compound, symmetry, case, theory, remark, result
Ba3Sc2O5F2, I4/mmm, -, r²SCAN, -, averaged Ba self-IFC 110 N/m; averaged Sc self-IFC 280 N/m; averaged O self-IFC 152 N/m; averaged F self-IFC 41 N/m
Li4NH (lithium nitride hydride), "I4_1/a, tetragonal", -, r²SCAN, -, wavenumber of the highest-lying longitudinal polar phonon 977 1/cm
BaTiGe2O7, "C2, monoclinic", at a temperature of 300 K, r²SCAN, -, median mean free path (MFP) of heat-conducting phonons 8.6 nm; thermal-conductivity-weighted median phonon group velocity 2.7 km/s; τ_median of heat-conducting phonons 3.3 ps
Sr2Ga2SiO7, "P2_1, monoclinic", at a temperature of 300 K, r²SCAN, -, 100 × F_cubic/F_harmonic at classical thermal displacements 16; percentage contribution of four-phonon processes to the scattering of heat-carrying phonons 11; off-diagonal contribution to lattice thermal conductivity in percent 15
Rb4H4Te2O10·10H2O, "P-1, triclinic", holes, r²SCAN + spin-orbit coupling, "The holes are so heavy that they may hop rather than move in bands, which the calculation assumes", largest ratio of power factor to scattering time at room temperature 0.86 ×10¹⁰ W/(m K² s); largest ratio of power factor to scattering time at 600 K 1.1 ×10¹⁰ W/(m K² s); largest ratio of power factor to scattering time at 900 K 1.3 ×10¹⁰ W/(m K² s)
LaVO4 (lanthanum vanadate), "P4/nbm, tetragonal", -, r²SCAN, -, mean static relative permittivity εs 16.1; average polar optical phonon energy ħω_po 60 meV; mean phonon energy 46 meV
Ge3Te2Se, "P3m1, trigonal", at a temperature of 300 K, r²SCAN+rVV10, -, lattice component of thermal conductivity (κl) 2.0 W m-1 K-1; κL (isotopically pure) 2.0 W m-1 K-1; κph with boundary scattering for 100 nm grains 1.7 W m-1 K-1; lattice thermal diffusivity αL 1.3 mm²/s; isochoric heat capacity per unit volume 1.58 MJ/(m³ K); heat-capacity-weighted anharmonic phonon linewidth as a percentage of frequency 2.8
AgPdF6, P-1, -, r²SCAN, -, calculated minimum direct band gap 0.71 eV
BaTeO3 (barium tellurite), "P2_1/m, monoclinic", electron carriers, r²SCAN + spin-orbit coupling, -, Seebeck coefficient S at T = 600 K and doping concentration 1e+18 cm⁻³ -712 μV/K; Seebeck coefficient S at T = 600 K and doping concentration 1e+19 cm⁻³ -514 μV/K; Seebeck coefficient S at T = 600 K and doping concentration 1e+20 cm⁻³ -315 μV/K; Seebeck coefficient S at T = 600 K and doping concentration 1e+21 cm⁻³ -117 μV/K
Hf2NbTe2, I4/mmm, -, r²SCAN, -, relative increase in electrical resistivity with temperature at room temperature 0.35 % per K; volume resistivity at 77 K 6.8 uOhm cm; electrical resistivity ρ at room temperature of a 8 nm wire oriented along the most favourable of the three axes 41 uOhm cm; current-weighted MFP at room temperature 5.9 nm; Drude momentum relaxation time at room temperature 10 fs; Wiedemann–Franz estimate of κe at room temperature 19 W m-1 K-1
AgBi2CuO2Se2, "P-4m2, tetragonal", holes, HSE06 + spin-orbit coupling, -, Seebeck coefficient S at T = 900 K and doping concentration 1e+18 cm⁻³ 163 μV/K; Seebeck coefficient S at T = 900 K and doping concentration 1e+19 cm⁻³ 549 μV/K; Seebeck coefficient S at T = 900 K and doping concentration 1e+20 cm⁻³ 368 μV/K; Seebeck coefficient S at T = 900 K and doping concentration 1e+21 cm⁻³ 181 μV/K
LiInRh4O8, "F-43m, cubic", holes, HSE06 + spin-orbit coupling, -, Seebeck coefficient S at T = 600 K and doping concentration 1e+18 cm⁻³ 851 μV/K; Seebeck coefficient S at T = 600 K and doping concentration 1e+19 cm⁻³ 652 μV/K; Seebeck coefficient S at T = 600 K and doping concentration 1e+20 cm⁻³ 454 μV/K; Seebeck coefficient S at T = 600 K and doping concentration 1e+21 cm⁻³ 259 μV/K